Calculated properties

Task: estimate the r²SCAN result for indium replacing aluminum (In_Al) in Ga5AlP2Sb4 (space group P3m1) (sublattice concentration 1/4).
Answer: lattice constant a 4.202 Å, lattice constant c 20.58 Å, mean distance from the doped site to its 4 nearest neighbours 2.743 Å and change in volume per atom 0.832 %

Task: estimate the r²SCAN+D3(BJ) result for a freestanding sheet of ScIn2Se4 (space group R-3m) (2-layer).
Answer: calculated band gap 0.0 eV

Q: What does optB88-vdW give for the (110) surface of TiRuRhAl (space group F-43m) (4.3 Å film) (remark: doubtful: it includes the strain energy of another functional's geometry)?
A: The surface energy is 2.4 J/m².

Task: estimate the GGA-PBEsol result for MgIn6Sn2 (10-11) (space group P-3m1) (8.2 Å thick layer).
Answer: mean distance to the nearest neighbour 3.057 Å, distance between the film's outermost nuclei 6.947 Å and shortest distance between two atoms 3.005 Å

Q: What does PET-MAD-S 1.6 (machine-learned potential) give for Sr3AgIn (space group Cmcm)?
A: The formation energy is -0.3 eV per atom.

Q: What does SevenNet-0 (machine-learned potential) give for Ag4TeO5 (space group I4/m) (remark: without LO-TO splitting)?
A: The highest zone-center phonon is 554 cm⁻¹.

Task: estimate the HSE result for Sc2Rh4Ag2B (space group I4/mmm).
Answer: elastic constant C33 243.5 GPa, elastic constant C44 60.80 GPa, Poisson's ratio (Hill average) 0.332, longitudinal speed of sound in a polycrystal 5.249 km/s, transverse speed of sound in a polycrystal 2.633 km/s and elastic Debye temperature 358.0 K

Task: estimate the PBEsol+U result for PrTiGe (100) (space group P4/nmm) (4.0 Å thick layer).
Answer: magnetic moment 1.1 μB per atom

Task: estimate the HSE result for In3Al4As4Sb3 (space group Cm).
Answer: calculated widest gap near the Fermi level 0.339 eV and calculated gap between filled and empty levels 0.339 eV

Q: What does r²SCAN give for neutral interstitial oxygen (O_i) in La2YPt2 (space group P4/mbm) (simulation box of 30 atoms)?
A: The density of states within about 0.4 eV of the Fermi level is 0.846 states/eV per atom.

Task: estimate the SevenNet-l3i5 (machine-learned potential) result for cadmium replacing scandium (Cd_Sc) (site 2 of 2) in ScInGaN3 (space group P3m1) (sublattice concentration 1/6).
Answer: substitution energy 4.7 eV

Task: estimate the r²SCAN+SOC result for Zr3Pt3ZnAl2 (space group Amm2) (remark: doubtful: it includes the strain energy of another functional's geometry).
Answer: formation energy -1.1 eV per atom